Mg(0001)/ZrRu(111) stack
functional: r2SCAN+rVV10
work of separation: 3.22 J m-2
shortest nearest-neighbor distance across the interface: 2.62 Å
work function of Mg minus that of ZrRu: -0.234 eV

Pt(111) on polar orthorhombic hafnia-structured ZrO₂(100)
functional: r2SCAN+rVV10
remark: this method failed a lab check: a work of adhesion's change between two substrates
work of separation: 1.41 J m-2
effective work of adhesion min(W_sep, 2γ_metal): 1.41 J m-2
θc: 109 degrees

CoSi(110)/YAlO₃(001) stack
functional: r2SCAN+rVV10
remark: this method failed a lab check: work of separation
work of separation: 1.41 J m-2

W₅Si₃(110)/AlAs(110) stack
functional: r2SCAN+rVV10
remark: this method failed a lab check: work of separation
work of separation: 2.25 J m-2

CuCl(110)/MgO(100) stack
functional: r2SCAN+rVV10
work of separation: 0.246 J m-2
shortest nearest-neighbor distance across the interface: 2.91 Å
interfacial dipole: 0.0104 eV

NdGa₂(0001)/Bi₂GeTe₄(0001) stack
functional: r2SCAN+rVV10
remark: this method failed a lab check: work of separation
work of separation: 1.90 J m-2

hexagonal MoS₂(0001)/Sr₂Sn(101) stack
functional: r2SCAN+rVV10
work of separation: 0.911 J m-2
shortest nearest-neighbor distance across the interface: 2.91 Å
interfacial dipole: 1.83 eV

VN(100)/Ge₃N₄(101̄0) stack
functional: r2SCAN+rVV10
remark: this method failed a lab check: work of separation
work of separation: 1.52 J m-2

MgAu(100)/La₂SiO₅(010) stack
functional: r2SCAN+rVV10
remark: this method failed a lab check: work of separation
work of separation: 0.855 J m-2

cubic CdSe(100)/ZnIn₂Te₄(100) stack
functional: r2SCAN+rVV10
work of separation: 1.30 J m-2
shortest nearest-neighbor distance across the interface: 2.39 Å
interfacial dipole: 0.564 eV

P21/c Ag2SiS3(001) on Fm-3m CaO(100)
functional: r2SCAN+rVV10
work of separation: 0.586 J m-2
shortest nearest-neighbor distance across the interface: 2.26 Å
interfacial dipole: 1.10 eV

In(101)/Ir₃Ge₇(110) stack, coincidence cell 2
functional: r2SCAN+rVV10
work of separation: 1.83 J m-2
shortest nearest-neighbor distance across the interface: 2.67 Å
work function of In minus that of Ir₃Ge₇: -0.787 eV